Computed values

O interstitial in low-density amorphous InGaZnO$_{4}$ (4.75 g/cm³) | HSE06 (relaxed in HSE06) (remark: a learned potential made the glass; not checked against measurements, and a related check on crystals missed) | standard deviation over sites of the effective correlation energy U 0.44 eV